Calculated properties

2H-moly disulfide (space group P63/mmc, No. 194), missing sulfur atom (v_S), net spin 0 μB at charge 0 and 1 μB at charge -1; r2SCAN (remark: may be a broken-symmetry spin state; such values missed their lab check); E(q = 0, Req of q = -1) − E(q = 0, Req of q = 0): 0.08 eV; Huang-Rhys parameter for charge state 0, from the relaxed geometry of charge state -1: 3.6; ħω_eff, charge state q = 0, along the 0/-1 configuration coordinate: 21 meV; E(q = -1, Req of q = 0) − E(q = -1, Req of q = -1): 0.08 eV; Huang-Rhys parameter for charge state -1, from the relaxed geometry of charge state 0: 3.7; ħω_eff, charge state q = -1, along the 0/-1 configuration coordinate: 21 meV
SiO2(101) (α-cristobalite, 4.9 single silanols/nm²), band of the O-H stretch of hydrogen-bonded OH bonded to Hf and Si (one mode per cell) at the reacting site before the step O-HfI3* + H → O-HfI2* + HI (earlier: HfI4 binds at O-H and loses I as HI), 1.6 nm² cell; rev-vdW-DF2 (remark: such values missed their lab check in r2SCAN+rVV10); band position (harmonic approximation): 3341 cm^-1
β-Si3N4(0001) with 6.0 NH2 and 6.0 NH per nm², band of the wag of NH2 bonded to Hf and Si (the lower in wavenumber of 2 such; one mode per cell) at the reacting site after the step N-HfCl2(NH2)* + NH3 → N-HfCl(NH2)2* + HCl (earlier: HfCl4 binds at N-H and loses Cl as HCl, then NH3 replaces the grafted group's Cl with NH2, releasing HCl), 1.5 nm² cell; r2SCAN+rVV10 (remark: not checked against measurements; the product may have lower forms); infrared band strength per cell for out-of-plane polarisation: 26 km/mol
orthorhombic (Pca2_1) Hf0.5Zr0.5O2(001) ferroelectric capacitor with W(110) electrodes at zero bias, 8 cation planes thick, ordered alloy, bcc W strained to fit the film, abrupt single-domain model, polarization counted from cubic fluorite, with Pt in place of the metal of the electrode's first plane at its top interface, polarized away from the top interface, planes counted from the interface that the polarization points away from; r2SCAN+rVV10 (remark: not checked against measurements; an electrode reconstructed); plane-resolved DOS at E = EF in cation plane no. 7: 0.0085 per eV per cation; plane-resolved DOS at E = EF in cation plane no. 8: 0.22 per eV per cation
GeCl4 + BBr3 → GeBrCl3 + BBr2Cl (gas-phase ligand exchange); PW6B95-D3(BJ)//ωB97X-D3(BJ) (remark: not checked against measurements); enthalpy of reaction at 298 K: -18.6 kJ/mol
WSe2, recoiling W atom, 2H polytype, bonded to 6 Se, 150-atom cell at 0 K, at r2SCAN+rVV10's lattice, kicked along [-0.32 1 -0.68 -0.47], 16° from pointing at a bonded neighbour, on a line that passes 0.7 Å from the Se atom 2.4 Å ahead, one trajectory after a recoil of 29.7 eV; PBEsol on r2SCAN geometries (remark: not checked against measurements); stored defect energy after relaxation: 8.11 eV
second transition state for breaking the Si-N bond between Si(NHSiH3)(NH2)2 and NHSiH3 by HF plus H3PO4 in water, in a cluster model of silicon nitride, 3 further explicit waters, etchant at 1 mol/L, its parts already together, associative path; at this point: Si-O forms; B3LYP-D4/C-PCM; Si-N bond distance (bond to the leaving group): 1.753 Å; imaginary frequency magnitude: 72 cm^-1; internuclear distance of the nascent Si–O bond: 2.564 Å; ∠(forming bond, bond to LG): 82 degrees
bare CoSi2(111), ending in a Si-Co-Si trilayer, intact adsorbed MoF6, coverage 0.91 per nm²; r2SCAN on r2SCAN+rVV10 geometries (remark: partly dissociated, with a bond stretched by over 18%; at best metastable, as a reacted form is lower); surface work function in the presence of the adsorbate: 5.84 eV
surface reaction HI(ads) + F(ads) → HF(ads) + I(ads) on Ir(111) bearing 13.6 preadsorbed F per nm², 1.03 nm² cell; harmonic transition-state theory on RPBE//rev-vdW-DF2 (remark: an adsorbed state may be short-lived; the path may rise further; only an estimate, as no saddle converged; may be too fast, as any rise to the separated fragments isn't counted); log10 of the site-normalized forward rate constant in s⁻¹ at unit coverages, 200 °C: 12.6; log10 of the site-normalized forward rate constant in s⁻¹ at unit coverages, 300 °C: 12.6; log10 of the site-normalized forward rate constant in s⁻¹ at unit coverages, 400 °C: 12.6
adsorbate-free GaN(10-10), reaction Ga(CH3)3(g) → Ga(CH3)2* + CH3* (dissociative adsorption; Ga(CH3)2 goes to the N atom and CH3 to the B atom) at two bonded surface atoms (bare B and bare N), 1.32 nm² cell; transition-state theory on rev-vdW-DF2//r2SCAN+rVV10 (remark: r2SCAN+rVV10 missed its lab check on barriers); log10(rate/s⁻¹) per free site from the gas at 1 Torr, 700 °C: 0.1; log10(rate/s⁻¹) per free site from the gas at 1 Torr, 900 °C: 0.0; log10(rate/s⁻¹) per free site from the gas at 1 Torr, 1100 °C: -0.1; log10 k (s⁻¹) for barrier crossing from the adsorbed state, 700 °C: 8.1; log10 k (s⁻¹) for barrier crossing from the adsorbed state, 900 °C: 8.8; log10 k (s⁻¹) for barrier crossing from the adsorbed state, 1100 °C: 9.3
cubic diamond (carbon), nitrogen–vacancy defect pair (N_C–v_C), net spin 2 μB at charge -1 and 1 μB at charge -2; DD-r2SCAN (remark: such values missed their lab check); E(q = -1, Req of q = -2) − E(q = -1, Req of q = -1): 0.11 eV; Huang-Rhys parameter for charge state -1, from the relaxed geometry of charge state -2: 1.3; ħω_eff, charge state q = -1, along the -1/-2 configuration coordinate: 82 meV; E(q = -2, Req of q = -1) − E(q = -2, Req of q = -2): 0.11 eV; Huang-Rhys parameter for charge state -2, from the relaxed geometry of charge state -1: 1.3; ħω_eff, charge state q = -2, along the -1/-2 configuration coordinate: 85 meV
initial intermediate in aqueous-phase Ge–O bond breaking by H3PO4 in the Ge(OH)3–OGe(OH)3 cluster model of GeO2, 2 further explicit waters, etchant at 1 mol/L, associative path; at this point: adduct; B3LYP-D4/C-PCM; Ge-O bond distance (bond to the leaving group): 1.809 Å
second intermediate for oxidative attack of aqueous H2SO5 on the Si-Ge bond of the SiGe model cluster SiH(GeH3)(OH)-GeH3, 3 further explicit waters, etchant at 1 mol/L, its parts already together, multistep oxidation; at this point: adduct; B3LYP-D4/C-PCM; Si-Ge bond distance (bond to the leaving group): 2.395 Å
amorphous In-Ga-Zn-O (In:Ga:Zn = 2:1:2), O atom (bonded to 2 Ga and 1 Zn; 3.17 Å from the defect) at interstitial H (charge -1; as H on metal; nearest metals Zn at 1.7 Å, Ga at 2.0 Å, Zn at 2.0 Å, Ga at 3.1 Å and Zn at 3.2 Å); r2SCAN (remark: such values missed their lab check; a learned potential made the glass; usually not the lowest form at this charge); nuclear quadrupole coupling constant C_Q of ¹⁷O: 4.93 MHz; η (EFG): 0.37
vacancy of B beside O on N's site in free-standing monolayer h-BN; r2SCAN+rVV10 (remark: the conduction band edge is a weakly bound state; such values missed their lab check); (0/1−) thermodynamic transition level below the conduction band edge: 2.85 eV
cubic calcium difluoride, oxygen-on-fluorine substitution (O_F), net spin 1 μB at charge 0 and 0 μB at charge -1; HISS (remark: such values missed their lab check); emission FWHM at 0 K for electron capture in charge state 0: 0.70 eV; photoluminescence linewidth at 0 K for recombination of a valence-band hole with the defect in charge state -1: 0.68 eV
Au (space group Fm-3m), Fe on Au's site; r2SCAN; net Bader charge of iron: 0.91 e; atomic magnetic moment of iron: 3.26 Bohr magnetons; trace of the relaxation volume tensor: -3.4 Å^3; closest Fe-Au contact: 2.84 Å
HfOF2 in amorphous form, reaction Hf* + 4 F* + 4 Ga(NMe2)3(g) → Hf vacancy + Hf(NMe2)4(g) + 4 GaF(NMe2)2(g) at a top Hf atom (originally bonded to 6 F), 1.39 nm² cell; r2SCAN+rVV10 (remark: this method missed its lab check on which materials etch; one site of one small amorphous model); overall ΔE per removed atom: 4.79 eV
chlorine-terminated germanium (100) in the 2×1 reconstruction (one Cl at each end of every dimer), one impact of a neutral 25 eV Ar atom, incident along the normal, aimed at a point 0.1 Å from the highest Ge atom, on a line that passes 0.70 Å from Cl 2.0 Å above the top and 0.10 Å from Ge at the top, slab at 0 K, depths below the host's highest atom, negative above it; r2SCAN molecular dynamics (remark: one trajectory, not a mean); kinetic energy of the impinging particle at a simulation time of 1.2 fs: 25.01 eV; kinetic energy of the impinging particle at a simulation time of 7.1 fs: 24.94 eV; kinetic energy of the impinging particle at a simulation time of 13 fs: 24.04 eV; kinetic energy of the impinging particle at a simulation time of 19.3 fs: 18.65 eV; kinetic energy of the impinging particle at a simulation time of 25.5 fs: 8.60 eV; kinetic energy of the impinging particle at a simulation time of 29.5 fs: 5.49 eV
N replacing O near the interface between an Al2O3 overlayer and Al0.25Ga0.75N(0001), 1.0 Å into the amorphous Al2O3 from interface 1, the Ga face, (0001), of Al0.25Ga0.75N against Al2O3, at a site bonded to 2 Al + 1 Ga; r2SCAN (remark: one site in one model; a metastable level in HSE06; the glass itself may hold the carrier; not converged with the cell's size; the same calculation in HSE06 missed its lab check); trap energy ET − EV for the +1/0 transition, with respect to the Al0.25Ga0.75N valence band: 0.09 eV
near-interface V_O–H complex for Hf0.5Zr0.5O2/SiO2 on Si(001), 0.1 Å into the amorphous Hf0.5Zr0.5O2 from interface 2, the first interface of SiO2 with Hf0.5Zr0.5O2; TASK (remark: one site in one model; a metastable level in HSE06; the passivant doesn't stay bonded at the defect; includes a wider rearrangement of the stack; its depth differs with its charge; the same calculation in HSE06 missed its lab check); defect level (0/-1) above EV of silicon: 0.88 eV
a-Al2O3/a-InGa3Zn2O8 stack, O atom (bonded to 3 Al at 1.77 to 1.84 Å; 3.1 Å from the defect's centre; 3.4 Å into the amorphous Al2O3 from the interface) at an O vacancy (charge 0; 1.2 Å into the amorphous Al2O3 from the interface) in a stack; PBEsol ΔSCF on HSE06 geometries (remark: atoms' shifts narrowly missed their lab check; one small model of the interface; includes a wider rearrangement of the stack; atoms move off their sites); O 1s core-level shift with respect to the mean binding energy in the interior of a-Al2O3 without the defect: 0.07 eV; initial-state (IS) core-level shift ΔEIS of O 1s, with the mean binding energy inside the defect-free amorphous Al2O3 taken as zero: 0.16 eV; screening contribution to the O 1s binding-energy shift with respect to the average inside the a-Al2O3 without the defect: -0.09 eV
Pd_6/θ-TaN(0001) with 1 ML NH occupying the next N sites, lowest form found, unreacted with the surface; RPBE (remark: the same calculation in r2SCAN+rVV10 missed its lab check; a larger cell may hold a lower, longer shape; an idealized termination); Eb/n relative to isolated adatoms (positive = attractive): 1.34 eV; ΔE for detaching one adatom to infinite separation on the surface: 2.00 eV; energy released per atom on forming the adsorbed cluster from free gas-phase atoms (positive if exothermic): 1.68 eV; ΔE of fission into supported clusters of size 3 and 3: 2.65 eV
cobalt monosilicide (CoSi) (space group P213, No. 198), sulfur interstitial (S_i), another low site, S next to 3 Co and 2 Si, host Co displaced off the lattice sites, 0.85 Å from the nearest ideal Co site; r2SCAN; lowest of the three local vibrational mode energies of S (host atoms fixed): 31 meV; S LVM energy (middle of 3 modes, fixed host): 53 meV; energy of the highest of the three local vibrational modes of S in a frozen host lattice: 63 meV
amorphous oxide of In and Ga in the atomic ratio 1:1, Ga atom (bonded to 5 O at 1.83 to 2.10 Å), defect-free, quenched sample 6; r2SCAN (remark: such values missed their lab check; a learned potential made the glass; the sign means little, as η is near 1); ⁷¹Ga quadrupolar coupling constant C_Q: -23.2 MHz; η (EFG): 0.99
amorphous In-Ga-Zn-O (In:Ga:Zn = 3:1:2), In atom (bonded to 6 O; 3.63 Å from the defect) at an O vacancy holding two H (charge 0; as two H on metals; the missing O was bonded to 1 In and 2 Zn; nearest metals Zn at 2.0 Å, In at 2.0 Å, Zn at 2.3 Å, In at 3.2 Å and Ga at 3.5 Å); r2SCAN (remark: such values missed their lab check, which had only other elements; a learned potential made the glass); C_Q (e²qQ/h) of ¹¹⁵In: -187 MHz; η (EFG): 0.60
amorphous In-Ga-Zn-O (In:Ga:Zn = 2:3:1), Ga atom (bonded to 4 O; 2.50 Å from the defect) at an O vacancy holding two H (charge +2; as one H on metal and a hydroxyl; the missing O was bonded to 1 In and 2 Ga; nearest metals Ga at 1.8 Å, In at 2.2 Å, Ga at 2.5 Å, Ga at 3.4 Å and Ga at 3.8 Å); LAK on r2SCAN geometries (remark: such values missed their lab check; a learned potential made the glass); ⁷¹Ga quadrupolar coupling constant C_Q: 27.2 MHz
attack by H2O2, with retention of its O–O bond, that ruptures the Ga–O bond of a GaCl2(H2O)-OGa(OH)2(H2O) cluster representing Ga2O3 in aqueous medium, 3 further explicit waters, etchant at 1 mol/L, a path on which the metal first binds the new group; PBE0-D3(BJ)/SMD//B3LYP-D4 (remark: this method missed its lab check; the change with temperature is unreliable; the metal has fewer neighbors than in many solids, so may react far more easily than its film; the metal may hold too few waters; ωB97M-V's barriers on metals are below measured ones; forms with a further bridge, which can be much lower, were left out); log10 k (Eyring, per bond, k in s⁻¹, 80 °C, 1 M etchant): 5.5
gas-phase dissociation CrO2H(NMe2)⁺ (rearranged) → CrO2(NMe2)⁺ + H; ωB97M-V//ωB97X-D3(BJ) (remark: not checked against measurements; unsure, as CCSD(T) disagrees; the double hybrid and the other functionals disagree; spin-contaminated); fragmentation energy at 0 K: 4.49 eV
second transition state in the aqueous oxidation of the Si-H bond of Si(SiH3)F2-H (a cluster model of silicon) by H2O2 with NH3, 3 further explicit waters, etchant at 1 mol/L, its parts already together, multistep oxidation; at this point: H-O forms, Si-H breaks, O-O breaks and H transfer; ωB97M-V/SMD//B3LYP-D4 (remark: probably too high, as this functional overestimates saddles with a long O-O bond); Si-H Wiberg bond order (bond to the leaving group): 0.48; IAO charge on the central Si atom: 1.44 e; IAO charge on the leaving H: -0.14 e
zinc-blende SiGe, nickel-on-silicon substitution (Ni_Si), an ordered alloy, charge -1, spin 1/2, about Cs symmetry, nucleus: Si with 4 Ge at 2.40 to 2.43 Å, 3.96 Å from the atom with the most spin, mean of 2 alike; HSE06 (remark: not the lowest state that a search found; not HSE06's ground state); net spin within the atom's Voronoi cell: -0.009 electrons; net s-electron spin within the atom's projector augmented-wave sphere: -0.001 electrons; integrated p spin density inside the atomic PAW sphere: -0.006 electrons
short-circuited metal-insulator-metal stack (metal: Mo(110), insulator: wurtzite Al0.67Sc0.33N(0001)), 8 cation planes thick, ordered alloy with zigzag chains of the rarer cation, bcc Mo strained to fit the film, single domain, with 1/3 F added for each outermost cation at its top interface; RPBE on r2SCAN+rVV10 geometries (remark: not checked against measurements; an interface reacted); shift in the average of the top and bottom electron barriers on switching the polarization from down to up: -0.04 eV; excess energy of the P↑ state over the P↓ state: -0.29 J m⁻²